When randomly placed interstitial O atoms in Co2Si (space group Pnma) (6.2 per 100 lattice sites, begun with parallel moments, atoms at rest, averaged over directions) is calculated with PBEsol + Kubo-Greenwood (remark: not checked against measurements; may be somewhat high, as the method gives the perfect crystal a resistivity too; unreliable and perhaps mostly an artifact, as the method gives even the perfect crystal a sizable resistivity; the host has few or slow carriers, so it may be off severalfold; any ferromagnetism of this host is weak, and may not be real), the residual resistivity of one spin channel alone (spin parallel to the starting moments) is 260 μΩ cm and the residual resistivity of one spin channel alone (spin antiparallel to the starting moments) is 430 μΩ cm.